Simulation summary

* Co2NiSn2 (R3m, rhombohedral): r²SCAN frequency of the lowest Γ-point optical mode (negative values denote imaginary frequencies) 95.17 1/cm
* Cu2MgSiSe2Te2 (Fmm2, orthorhombic): revTPSS (remark: doubtful: it includes the strain energy of another functional's geometry) heat of formation -0.33 eV/atom
* Ga3Ge (Fm-3m, cubic): HSE06 K0 60 GPa
* Cs2PbF2Cl2 (I4/mmm): SevenNet-l3i5 (machine-learned potential) second-order elastic constant C44 6.13 GPa, VRH Poisson's ratio 0.272, polycrystalline P-wave velocity 2.800 km/s, polycrystalline transverse sound velocity 1.567 km/s, Debye temperature ΘD from the average sound velocity 164.6 K
* CsTiO6I (P312, trigonal): r²SCAN static εr 9.5
* LiAg3TiSe4 (P-43m, cubic): HSE06 calculated energy band gap 2.13 eV
* Au2GaAlO4 (Pmma, orthorhombic): HSE06 calculated lowest direct band-gap energy E_dir 1.492 eV
* TaPdGe (P63mc, hexagonal): PBEsol DOS within ~0.2 eV of EF 0.650 states/eV per atom, VRH shear modulus G 54.26 GPa, isotropic Young's modulus in the Voigt–Reuss–Hill (VRH) scheme 148.3 GPa, second-order elastic constant C11 282.9 GPa, second-order elastic constant C12 188.4 GPa, second-order elastic constant C13 129.9 GPa
* sphalerite-type CdSe, ε_[110] = -3%, uniaxial: optB86b-vdW calculated lowest direct band-gap energy E_dir 0.332 eV; vs experiment: unstrained CdSe (zincblende, F-43m): band gap = 1.7 eV (300 K)
* HfSiO4 (I41/amd), +1.5% uniaxial strain along [001], other dimensions held: SevenNet-l3i5 (machine-learned potential) strain energy 3.391 meV per atom, uniaxial stress σ (positive in tension) 6.500 GPa
* Mn3Co4Ge2 (P-3m1): HSE06 magnetic moment 1.93 μB per atom
* BaGaN (P4/nmm, tetragonal): PBEsol (ρλ)_c 48.79 10⁻¹⁶ Ω m²
* Al5P2As2Sb (Imm2): r²SCAN volume 23.1 A^3/atom
* AlInGa2N2As2 (Pm, monoclinic), biaxially strained by +4.5% in the (001) plane: HSE06 calculated lowest direct band-gap energy E_dir 0.528 eV, strain energy 44.09 meV per atom, average in-plane stress (σxx + σyy)/2 (tensile > 0) 8.687 GPa
* ordered HgSe0.8Te0.2 (R-3m, rhombohedral): PBEsol heat of formation -0.10 eV/atom
* Pd6In3Tl2Ga (Cmmm, orthorhombic): r²SCAN frequency of the lowest Γ-point optical mode (negative values denote imaginary frequencies) 31.02 1/cm
* SrBiAsO6 (P312, trigonal), biaxially strained by -2.4% in the (0001) plane: BLYP calculated energy band gap 1.64 eV
* Zn6TiO8 (Fm-3m, cubic): r2SCAN+D3(BJ) harmonic average of the effective mass of holes over crystal directions 0.864 m_e
* Co5Al2 (R-3m, rhombohedral): PBEsol+DMFT largest screened d-shell local moment in the paramagnetic phase 1.426 Bohr magnetons, largest instantaneous d-shell magnetic moment 1.789 Bohr magnetons, effective mass enhancement 3.337
* Sc3AlO (Pm-3m, cubic): r²SCAN cell length a 4.371 Å, ρ_calc 3.537 g/cm^3, average nearest-neighbor distance ⟨dNN⟩ 2.367 Å, average distance between Al and its 12 nearest neighbours 3.091 Å
* In4N2PAs (Cm, monoclinic): r²SCAN heat of formation -0.01 eV/atom
* Au2InGaTe4 (P1): TM (remark: doubtful: it includes the strain energy of another functional's geometry) heat of formation -0.14 eV/atom
* WRuCu2 (Amm2, orthorhombic): PET-OMat-S (machine-learned potential) VRH shear modulus G 79.96 GPa, isotropic Young's modulus in the Voigt–Reuss–Hill (VRH) scheme 213.7 GPa, VRH Poisson's ratio 0.336, polycrystalline P-wave velocity 5.052 km/s, polycrystalline transverse sound velocity 2.509 km/s, Debye temperature ΘD from the average sound velocity 352.4 K
* AgCr2BiBr8 (I422, tetragonal): PBEsol (remark: not the ground state; doubtful: two programs disagree under PBEsol) maximum local spin moment 3.546 Bohr magnetons